Simulation summary

- fluorinated (001) surface of monoclinic HfO2 with a bridging F coverage of 7.6 nm⁻², surface O atom (bonded to 2 Hf, and to Cl of the adsorbate; 0.2 Å below the adsorbate-free surface's top heavy atom) beside reacted ClF3 (split into ClF2 (on O) and F (on Hf)), adsorbate coverage of 0.95 per nm²: PBEsol ΔSCF on r2SCAN+rVV10 geometries (remark: its lab check passed, but had no case like this; one of several forms of this termination; the surface is metastable, as it has a lower form; other products may be lower) O 1s core ionization energy (relative to the vacuum level of the surface with no adsorbate, calibrated using one experimental peak) 537.09 eV, oxygen 1s core-electron binding energy shift (ΔCEBE) from the same level in the substrate 0.57 eV